Calculated properties

Na3AgIn2 (space group Fd-3m, no. 227) by PET-OMat-S (machine-learned potential) => formation energy per atom -0.15 eV atom⁻¹
Li3Cl2I (space group I4/mmm), (100) surface, 7.8 Å film by LAK => theoretical VBM–CBM gap 3.71 eV
Zn6P3ICl2, atomically thin sheet by GGA-PBEsol => mean nearest-neighbour distance 2.344 Å, distance between the outermost atomic planes 3.798 Å, length of lattice vector a 6.841 Å, mean bond length at the I site for 3-fold coordination 2.778 Å, mean bond length at the Cl site for 3-fold coordination 2.511 Å
BiSbS2Br2 (space group Pmn21, no. 31) by PBE+D4 => me* 0.39 m₀